Calculations on the band of the O-C stretch of CH bonded to two C and O (mixed with the Si-O stretch of OH bonded to Si; the lower in wavenumber of 2 such; one mode per cell) at the reacting site after the step O-SiMe3* + [AlMe2(OiPr)]2 → O-Al2Me3(OiPr)2* + SiMe4 (earlier: SiMe3(NMe2) binds at O-H and loses NMe2 as HNMe2) on hydroxylated α-cristobalite SiO2(101) (single silanols, 4.9 OH/nm²) (A_cell = 1.6 nm²) with r2SCAN+rVV10 (remark: not checked against measurements; the product may have lower forms) yield an IR intensity per cell with the field normal to the surface of 3.8 km/mol.
With rev-vdW-DF2, we obtain for the band of the rock of CH3 bonded to N (the 3rd highest in wavenumber of 4 such; 3 modes per cell) at the reacting site after the step N-H* + Hf(NMe2)4 → N-Hf(NMe2)3* + HNMe2 on amorphous Si3N4 with 4.3 NH2 and 4.3 NH per nm² (1.2 nm² cell) (remark: not checked against measurements; one small patch, and a learned potential made the glass; the product may have lower forms) an IR intensity per cell with the field normal to the surface of 1.6 km/mol.
With rev-vdW-DF2, we obtain for the band of the rock of CH3 bonded to Ga (mixed with the Ga-O stretch of OH bonded to Ga; the lower in wavenumber of 2 such; 2 modes per cell) at the reacting site before the step O-GaMe2* + H2O → O-GaMe(OH)* + CH4 (earlier: GaMe3 binds at O-H and loses Me as CH4) on amorphous InGaZnO4 with 6.9 OH per nm² (1.2 nm² cell) (remark: not checked against measurements; one small patch, and a learned potential made the glass) an IR intensity per cell with the field normal to the surface of 1.7 km/mol.
Calculations on the band of the twist of NH2 bonded to Hf and Si (one mode per cell) at the reacting site after the step N-H* + Hf(NEtMe)4 → N-Hf(NEtMe)3* + HNEtMe on fully passivated Si(100)-2×1 with one NH2 on each dimer atom along one side of the row and one H on each along the other (A_cell = 1.2 nm²) with PBEsol (remark: not checked against measurements; the product may have lower forms) yield an IR intensity per cell with the field normal to the surface of 0.7 km/mol.
With rev-vdW-DF2, we obtain for the band of the Pt-C stretch of CH bonded to two C and Pt (mixed with the skeletal bend at CH bonded to two C and Pt; one mode per cell) at the reacting site after the step Pt(MeCp)Me3 → C9H15Pt* + H* (Pt(MeCp)Me3 dissociates at a C-H bond of the ring's methyl) on Ru(0001) covered by a quarter monolayer of hcp-hollow O in a (2×2) structure (A_cell = 1.0 nm²) (remark: not checked against measurements; the product may have lower forms) an IR intensity per cell with the field normal to the surface of 0.0 km/mol.
With r2SCAN+rVV10, we obtain for the band of the N-H stretch of weakly hydrogen-bonded NH bonded to three Al (the lower in wavenumber of 2 such; one mode per cell) at the reacting site after the step O-H* + MoO2Cl2 → O-MoO2Cl* + HCl on AlN(10-10) slab with a single H adsorbed on every top-layer N and a single OH on every top-layer Al (A_cell = 0.9 nm²) (remark: not checked against measurements; the product may have lower forms) an IR intensity per cell with the field normal to the surface of 27 km/mol.
With rev-vdW-DF2, we obtain for the band of the symmetric C-H stretch of CH3 bonded to Al and Rh (one mode per cell) at the reacting site after the step AlMe3 → AlMe2* + Me* on clean (111) surface of rhodium (A_cell = 1.0 nm²) (remark: not checked against measurements; the product may have lower forms) an IR intensity per cell with the field normal to the surface of 3.4 km/mol.
With PBEsol, we obtain for the band of the bend of CH bonded to two C and Hf (mixed with the C-C stretch of CH bonded to two C and Hf; the 4th highest in wavenumber of 6 such; 4 modes per cell) at the reacting site after the step O-H* + HfCp2Cl2 → O-Hf(C5H5)2Cl* + HCl on hydroxylated (-111)-oriented monoclinic HfO2 surface with 2.3 × 10¹⁴ terminal and 2.3 × 10¹⁴ bridging OH per cm² (A_cell = 1.3 nm²) (remark: not checked against measurements; the product may have lower forms) an IR intensity per cell with the field normal to the surface of 12 km/mol.
With PBEsol, we obtain for the band of the O-H stretch of OH bonded to three Mo (one mode per cell) at the reacting site after the step H2O → OH* + H* (H2O dissociates at a bond to H) on bare Mo(110) (1.1 nm² cell) (remark: not checked against measurements; the product may have lower forms) an IR intensity per cell with the field normal to the surface of 42 km/mol.
With PBEsol, we obtain for the band of the N-C stretch of CH2 bonded to C and N (mixed with the N-C stretch of CH3 bonded to N; the higher in wavenumber of 2 such; 3 modes per cell) at the reacting site after the step Si-H* + Hf(NEtMe)4 → Si-Hf(NEtMe)3* + HNEtMe on H-passivated Si0.5Ge0.5(100)-2×1 surface with one H atom per dimer atom (A_cell = 1.2 nm²) (remark: not checked against measurements; one random arrangement of the alloy; the product may have lower forms; rough, from few k-points) an absolute IR intensity A per cell (E ∥ surface, both directions summed) of 60 km/mol.
Calculations on the band of the Ge-B stretch of BH2 bonded to two Ge (the lower in wavenumber of 2 such; one mode per cell) at the reacting site after the step BH3(g) → BH2* + H* (at the two atoms of one dimer (bare Ge and bare Ge)) on clean Ge(001)-(2×1) surface (A_cell = 2.6 nm²) with PBEsol (remark: not checked against measurements; other bonds also changed, which the equation doesn't show; the product may have lower forms; rough, from few k-points) yield an absolute IR intensity A per cell (E ∥ surface, both directions summed) of 2.5 km/mol.